Calculated properties

PBEsol ΔSCF on r2SCAN+rVV10 geometries run on bare Ag(111), Zn atom (in C2H5Zn; bonded to C, and to 3 Ag of the surface) of the adsorbed product of the step ZnEt2 → ZnEt* + Et*, coverage 0.87 per nm² (remark: its lab check passed, but had no case like this; its calibration, in a metal, may not carry over; the product may have lower forms) finished: Zn 2p3/2 BE (vs. EF, one-point calibration to experiment) = 1021.42 eV